Simulation summary

| Compound | Space group | Case | Theory | Remark | Result |
|---|---|---|---|---|---|
| zirconium copper silicide (ZrCuSi) | No. 62 | (102) facet | r2SCAN | - | E_vac − EF 3.86 eV |
| silver indium oxide (Ag3In4O8) | No. 166 | - | r2SCAN | - | mass per unit volume 6.45 g/cc; formation energy ΔEcp relative to the most competing phases 110 meV/atom; electronic density of states at the Fermi level N(EF) 0.34 per eV per atom |
| Li2ZnGaAlS5 | No. 5 | - | HSEsol | - | theoretical energy band gap 4.08 eV |
| MnFeCo4AlSi | No. 123 | - | r2SCAN | - | rigidity modulus 125 GPa; Young's modulus E 316 GPa |
| Cs2Sb3As3Te | No. 2 | - | r2SCAN+rVV10 | - | bulk modulus 11 GPa |
| Ca3BiI3 | P21/m | - | r2SCAN+rVV10 | - | net spin moment 0.00 μ_B/atom |
| Ga4SbAs2P | No. 31 | - | r2SCAN+rVV10 | - | theoretical energy band gap 1.00 eV |
| lithium aluminum tin fluoride (LiAlSn2F12) | No. 148 | - | r2SCAN | - | formation energy per atom -3.04 eV atom⁻¹ |
| CsHg2AuSi2Te6 | No. 13 | (021) facet | r2SCAN+rVV10 | - | surface energy 0.16 J m⁻² |
| Al4PS2Br5 | No. 36 | - | an optimally tuned hybrid (PBE-based) | - | tuned short-range exact-exchange mixing parameter 50.6 %; spread Ω of the Wannier function used in the optimal tuning 1.69 Å² |
| Ti2HgBC | No. 166 | ISPIN = 1 | r2SCAN | - | formation energy per atom -0.82 eV atom⁻¹ |
| cerium nickel antimonide (Ce3Ni3Sb4) | No. 220 | (110) facet | r2SCAN+rVV10 | on (110), N next to Ce and Ni, H to Ni | activation barrier Ea for NH3(ads) dissociation with the exchange-correlation functional employed 0.89 eV |
| lanthanum magnesium aluminum oxide (La2MgAl2O7) | No. 113 | (101) facet | r2SCAN | - | surface energy 1.25 J m⁻² |
| Nb7S12F | P31m | - | r2SCAN+rVV10 | - | net spin moment 0.00 μ_B/atom |
| thorium hafnium nitride (ThHf2N3) | No. 164 | - | r2SCAN | - | rigidity modulus 164 GPa; Young's modulus E 398 GPa |
| AgBi8Sc7(BO3)16 | No. 1 | - | r2SCANh | - | net spin moment 0.00 μ_B/atom |